- coincidence interface of Al3Sc(111) with N-terminated WC-type TaN(0001), 1:4 surface unit cells, twist angle 0°, in-plane strain in TaN of -1.6% and -1.6%: DFT-r2SCAN (remark: this method missed its lab check; an idealized interface; its electronic or magnetic state is unsure; the parted face is only metastable) work of adhesion of the interface 5.52 J/m²
- rock-salt TiN(001) / L12 Al3Sc(111) junction, listed bottom to top, 10:3 surface-cell match, strain ≤ 1.8%, close-packed rows parallel: DFT-PBEsol (remark: the same calculation in r2SCAN missed its lab check; an idealized interface) W_adh for TiN (bottom)/Al3Sc (top) 1.43 J/m²
- bcc W(110)/2-atomic-layer hcp Ti(0001)/bcc W(110) sandwich, bottom-to-top order, commensurate at 15:14:15 surface unit cells, ≤1.3% strain, close-packed directions aligned: RPBE (remark: the same calculation in r2SCAN missed its lab check; an idealized interface; a layer is distorted or partly rebuilt) adhesion energy of the Ti/upper W interface 4.62 J/m²
- hcp Ru(0001) / Sc-terminated CrB-type ScSi(010) junction, listed bottom to top, 9:4 surface-cell match, strain ≤ 2.1%, close-packed rows parallel: RPBE (remark: the same calculation in r2SCAN missed its lab check; an idealized interface; a lower structure may exist) work of adhesion of ScSi on Ru 2.54 J/m²